DFT results

## LiCd (space group Pm-3m)
RPBE results
DOS within ~0.2 eV of EF: 0.304 states/eV per atom

## Zr2SSeTe2 (space group #156), in the unit cell of Mo2SSeTe2
DFT (LDA) results
DOS within ~0.2 eV of EF: 0.933 states/eV per atom

## MnAgKO2 (space group #40)
PBE+U results
heat of formation: -1.26 eV atom⁻¹

## AlGaIn2Se6 (space group #187)
DFT (r2SCAN) results
remark: doubtful
G_VRH: 23.85 GPa
isotropic Young's modulus in the Voigt–Reuss–Hill (VRH) scheme: 63.91 GPa
C11: 93.59 GPa
C12: 68.66 GPa
C13: 37.72 GPa
C33: 123.2 GPa

## Cr2Cs4S5 (space group #8)
hybrid DFT (HSE06) results
net spin moment: 0.55 μ_B/atom

## ZnMgSe2 (space group #156), [1-100] axis strained by +1%, remaining dimensions unchanged
MACE-MPA-0 (machine-learned potential) results
strain-induced change in total energy: 0.624 meV atom⁻¹
uniaxial stress σ (positive in tension): 0.778 GPa

## Mo2S3Se (space group #164), +3% biaxial strain in (0001), no Poisson relaxation
PBE+D3(BJ) results
mean nearest-neighbour (NN) spacing: 2.445 angstrom
minimum first-shell coordination distance d_min of Mo: 2.421 angstrom
distance from Mo to its farthest first-shell neighbor: 2.536 angstrom

## Cd2Sn2MgS5 (space group #44), +1.6% biaxial strain parallel to (010)
DFT (LDA) results
average volume per atom: 21.0 Å^3/atom